Calculated properties

At the MACE-MPA-0 (machine-learned potential) level, a substitutional Cr dopant (Cr_Co) in hcp cobalt (1-in-36 replacement) shows a substitution energy of 0.38 eV.
At the r2SCAN+D3(BJ)-ATM level, C substituting for N (next to 3 Ti and 3 Zr) in ZrTi2VN4 (R-3m) (1 in 16) shows a substitution energy of 1.64 eV.
According to DFT-PBEsol, Fe on the Al site (Fe_Al) in tetragonal Ag9Al2Sn (P4/mmm, No. 123) (1-in-4 replacement) has a substitution energy of 1.78 eV.
At the DFT-PBEsol level, Br on the Cl site (Br_Cl) in cubic K4MnCl6 (potassium hexachloromanganate(II)) (Im-3m, No. 229) (1-in-18 replacement) shows a substitution energy of 0.32 eV.
At the optB88-vdW level, Al on the Si site (Al_Si) in tetragonal CaRh2Si2 (I4/mmm, No. 139) (1-in-10 replacement) (remark: doubtful: it includes the strain energy of another functional's geometry) shows a substitution energy of 0.19 eV.
According to BEEF-vdW, In on the Al site (In_Al) (site 2 of 3) in orthorhombic La2Au3AgAl4 (C222, No. 21) (1-in-12 replacement) (remark: doubtful: it includes the strain energy of another functional's geometry) has a substitution energy of 0.54 eV.
According to r2SCAN+SOC, Sb on the Cd site (Sb_Cd) in orthorhombic ordered Cd0.5Hg0.25Zn0.25Se (Amm2, No. 38) (1-in-8 replacement) (remark: doubtful: it includes the strain energy of another functional's geometry) has a substitution energy of 2.65 eV.
At the r2SCAN-L level, Li on the Mn site (Li_Mn) in cubic MnAl12 (Im-3, No. 204) (1-in-4 replacement) (remark: doubtful: it includes the strain energy of another functional's geometry) shows a substitution energy of 1.96 eV.
According to PET-OMat-S (machine-learned potential), Ca on the Ba site (Ca_Ba) in tetragonal BaYIn2 (P4/mmm, No. 123) (1-in-8 replacement) has a substitution energy of 0.14 eV.
According to DFT-HSE06, Sn on the Al site (Sn_Al) (site 1 of 3) in tetragonal Sr2MgIn3Al4 (P-4m2, No. 115) (1-in-16 replacement) has a substitution energy of 0.15 eV.
According to DFT-PBEsol, In substituting for Zn (site 1 of 2) in CdZn3S4 (P-4m2) (1 in 12) has a substitution energy of 1.59 eV.
At the DFT-r2SCAN level, Te on the Sb site (Te_Sb) (site 4 of 6) in trigonal In5AlSb6 (P3m1, No. 156) (1-in-18 replacement) (remark: doubtful) shows a substitution energy of 0.26 eV.
According to AM05, Pb on the As site (Pb_As) in orthorhombic SrPd2SnAs (Cmme, No. 67) (1-in-6 replacement) (remark: doubtful: it includes the strain energy of another functional's geometry) has a substitution energy of 0.93 eV.
According to DFT (LDA), Ge on the As site (Ge_As) in rhombohedral KLi2As (R-3m, No. 166) (1-in-16 replacement) (remark: doubtful: it includes the strain energy of another functional's geometry) has a substitution energy of 2.22 eV.
According to SevenNet-l3i5+D3(BJ) (machine-learned potential), Sb on the S site (Sb_S) (site 1 of 3) in enargite-type copper thiophosphate (1-in-16 replacement) has a substitution energy of 1.36 eV.
At the PET-MAD-S 1.6 (machine-learned potential) level, I on the S site (I_S) (site 1 of 3) in trigonal TiPt4S3Se7 (P3m1, No. 156) (1-in-9 replacement) (remark: doubtful: it includes the strain energy of another functional's geometry) shows a substitution energy of 0.57 eV.
At the PET-OMat-S+D3(BJ) (machine-learned potential) level, Ti substituting for Bi (next to 3 Bi) in Bi3Te2S (P-3m1) (1 in 18) shows a substitution energy of 1.27 eV.
According to MACE-MPA-0 (machine-learned potential), Li on the Ga site (Li_Ga) (site 2 of 2) in tetragonal Ag12Ga3Sn (P4/mmm, No. 123) (1-in-6 replacement) has a substitution energy of -0.62 eV.
According to DFT-PBEsol, In on the Sn site (In_Sn) in trigonal SnGe5Se5Te (P3m1, No. 156) (1-in-4 replacement) (remark: doubtful: it relaxed to a cell whose proportions differ from the given one's by over 8%) has a substitution energy of 0.17 eV.
According to MACE-MPA-0 (machine-learned potential), Er substituting for Pt in PtCu3 (Pm-3m) (1 in 8) has a substitution energy of 0.37 eV.
At the DFT-PBEsol level, I on the Se site (I_Se) in pyrite-type MgSe2 (Pa-3, No. 205) (1-in-16 replacement) shows a substitution energy of 0.71 eV.
At the rev-vdW-DF2 level, Re on the Mg site (Re_Mg) in AlB2-type magnesium diboride (1-in-24 replacement) (remark: doubtful: it includes the strain energy of another functional's geometry) shows a substitution energy of -0.52 eV.
According to r2SCAN+D3(BJ)-ATM, Sn substituting for Ga (site 1 of 2) in ScInGaN3 (C2/m) (1 in 4) has a substitution energy of 2.01 eV.
At the DFT-PBEsol level, Ag substituting for Mg (site 2 of 5) in Mg14InSn (P4/mmm) (1 in 28) shows a substitution energy of -0.35 eV.
According to r2SCAN+rVV10, P on the Sb site (P_Sb) in rhombohedral SnSb2Te4 (R-3m, No. 166) (1-in-8 replacement) has a substitution energy of 0.96 eV.
According to DFT-PBEsol, B on the O site (B_O) in CaC2-type barium peroxide (1-in-16 replacement) has a substitution energy of 3.11 eV.
At the DFT-HSE06 level, As on the P site (As_P) in hexagonal CaAuP (P63/mmc, No. 194) (1-in-8 replacement) (remark: doubtful: it includes the strain energy of another functional's geometry) shows a substitution energy of -0.03 eV.
At the DFT-HSE06 level, Ir on the Mg site (Ir_Mg) (site 1 of 2) in trigonal Mg2SiO4 (magnesium orthosilicate) (P-3m1, No. 164) (1-in-12 replacement) (remark: doubtful: it includes the strain energy of another functional's geometry) shows a substitution energy of 7.50 eV.
According to MACE-MPA-0 (machine-learned potential), Cl on the O site (Cl_O) in tetragonal ScGeO (P4/nmm, No. 129) (1-in-8 replacement) has a substitution energy of 4.45 eV.
At the r2SCAN+rVV10 level, Ge on the B site (Ge_B) (next to 3 P and 1 Sb) in orthorhombic B3P2Sb (Imm2, No. 44) (1-in-27 replacement) shows a substitution energy of 2.31 eV.
At the DFT-PBEsol level, Pr on the La site (Pr_La) (site 1 of 2) in alpha-La2W2O9 (1-in-4 replacement) (remark: doubtful) shows a substitution energy of 0.72 eV.
According to DFT-HSE06, Mn on the Te site (Mn_Te) (4-fold site) in tetragonal Ga2Te5 (digallium pentatelluride) (I4/m, No. 87) (1-in-20 replacement) has a substitution energy of -0.86 eV.